Calculated properties

otherwise unpassivated InP(110) surface, reaction Ga(C2H5)2* → GaC2H5* + H* + C2H4(g) (β-hydride elimination; the group's β H atom goes to a surface In atom that is bonded to its site) at two bonded surface atoms (In-H and P-Ga(C2H5)2), 1.47 nm² cell; r2SCAN+rVV10; r(H-In), bond formed, in the product geometry: 1.73 angstrom